Simulation summary

* gaseous MoOCl(NMe2), name: chloro(dimethylamido)oxomolybdenum: ωB97M-V//ωB97X-D3(BJ) Mo(4d) character of the attached electron's orbital at the anion's equilibrium geometry 70 %, Mo(5s) character of the attached electron's orbital at the anion's equilibrium geometry 24 %, RMS orbital radius of the additional electron in the relaxed negative ion 1.6 Å
* gaseous Mo(O2CH)3, name: tris(formato)molybdenum: ωB97M-V//ωB97X-D3(BJ) Mo(4d) character of the attached electron's orbital at the anion's equilibrium geometry 75 %, O(2p) character of the attached electron's orbital at the anion's equilibrium geometry 14 %, Mo(5s) character of the attached electron's orbital at the anion's equilibrium geometry 5 %, RMS orbital radius of the additional electron in the relaxed negative ion 1.5 Å
* gaseous MoCl2Br, name: bromodichloromolybdenum: ωB97M-V//ωB97X-D3(BJ) Mo(4d) character of the attached electron's orbital at the anion's equilibrium geometry 64 %, Cl(3p) character of the attached electron's orbital at the anion's equilibrium geometry 20 %, Br(4p) character of the attached electron's orbital at the anion's equilibrium geometry 11 %, added-electron orbital character not attributable to occupied free-atom shells (geometry-optimized anion) 4 %, RMS orbital radius of the additional electron in the relaxed negative ion 1.8 Å
* gaseous MoF2(OH), name: difluoro(hydroxo)molybdenum: ωB97M-V//ωB97X-D3(BJ) (remark: a ground state's spin is unsure) Mo(4d) character of the attached electron's orbital at the anion's equilibrium geometry 53 %, Mo(5s) character of the attached electron's orbital at the anion's equilibrium geometry 43 %, RMS orbital radius of the additional electron in the relaxed negative ion 2.0 Å
* gaseous MoF4(OH), name: tetrafluoro(hydroxo)molybdenum: ωB97M-V//ωB97X-D3(BJ) Mo(4d) character of the attached electron's orbital at the anion's equilibrium geometry 69 %, F(2p) character of the attached electron's orbital at the anion's equilibrium geometry 25 %, added-electron orbital character not attributable to occupied free-atom shells (geometry-optimized anion) 6 %, RMS orbital radius of the additional electron in the relaxed negative ion 1.3 Å
* gaseous MoCl3(PMe3)2, name: trichlorobis(trimethylphosphine)molybdenum: ωB97M-V//ωB97X-D3(BJ) Mo(4d) character of the attached electron's orbital at the anion's equilibrium geometry 72 %, C(2p) character of the attached electron's orbital at the anion's equilibrium geometry 7 %, Cl(3p) character of the attached electron's orbital at the anion's equilibrium geometry 6 %, P(3p) character of the attached electron's orbital at the anion's equilibrium geometry 5 %, added-electron orbital character not attributable to occupied free-atom shells (geometry-optimized anion) 5 %, RMS orbital radius of the additional electron in the relaxed negative ion 1.8 Å
* gaseous MoHCl2, name: dichlorohydridomolybdenum: ωB97M-V//ωB97X-D3(BJ) Mo(4d) character of the attached electron's orbital at the anion's equilibrium geometry 76 %, Cl(3p) character of the attached electron's orbital at the anion's equilibrium geometry 21 %, RMS orbital radius of the additional electron in the relaxed negative ion 1.6 Å
* gaseous Mo(allyl)3, name: tris(allyl)molybdenum: ωB97M-V//ωB97X-D3(BJ) Mo(4d) character of the attached electron's orbital at the anion's equilibrium geometry 63 %, C(2p) character of the attached electron's orbital at the anion's equilibrium geometry 26 %, H(1s) character of the attached electron's orbital at the anion's equilibrium geometry 7 %, RMS orbital radius of the additional electron in the relaxed negative ion 1.7 Å